Simulation summary

When the removal of one surface atom as Ge(g) on Ge(110) surface with each top-layer Ge bonded to one H, after 4.4 O/nm² are adsorbed (1.36 nm² cell) is calculated with HSE06//r2SCAN+rVV10 (remark: not checked against measurements; an upper bound), the removal energy of the most easily removed site found, with surface species providing any ligands is 6.64 eV. We ran r2SCAN+rVV10 on the removal of one surface atom as CS2(g) on initially bare 4H-SiC(11-20), after adsorbing 7.5 S per nm² (1.07 nm² cell) (remark: not checked against measurements; an upper bound) and found that its removal energy of the most easily removed site found, with surface species providing any ligands is 4.47 eV. When the removal of one surface atom as SiF3(g) on HF-covered Si(111):H (one H atop each top-layer Si atom, 5.2 adsorbed HF per nm²) (1.15 nm² cell) is calculated with HSE06//r2SCAN+rVV10 (remark: not checked against measurements; a rebuilt layer, which a real surface needn't reach; an upper bound), the removal energy of the most easily removed site found, with surface species providing any ligands is 2.81 eV. We ran rev-vdW-DF2//r2SCAN+rVV10 on the removal of one surface atom as Au(g) on Au(100) + 0.7 H/nm² (adsorbed on the bare surface) (1.34 nm² cell) (remark: not checked against measurements; an upper bound) and found that its removal energy of the most easily removed site found, with surface species providing any ligands is 3.95 eV. When the removal of one surface atom as In(g) on O-covered InP(110) at a coverage of 4.1 O atoms/nm², starting from the clean surface (1.47 nm² cell) is calculated with RPBE//r2SCAN+rVV10 (remark: not checked against measurements; a rebuilt layer, which a real surface needn't reach; an upper bound), the removal energy of the most easily removed site found, with surface species providing any ligands is 2.58 eV. We ran r2SCAN+rVV10 on the removal of one surface atom as Ag(g) on Ag(111) + 3.5 N/nm² (adsorbed on the bare surface) (0.86 nm² cell) (remark: not checked against measurements; a rebuilt layer, which a real surface needn't reach; an upper bound; r2SCAN+rVV10's magnetism here may be an artefact) and found that its removal energy of the most easily removed site found, with surface species providing any ligands is 3.13 eV. When the removal of one surface atom as IrCl3(g) on Ir(100) + 13.6 Cl/nm² (adsorbed on the bare surface) (1.18 nm² cell) is calculated with RPBE//r2SCAN+rVV10 (remark: not checked against measurements; a rebuilt layer, which a real surface needn't reach; an upper bound), the removal energy of the most easily removed site found, with surface species providing any ligands is 1.75 eV.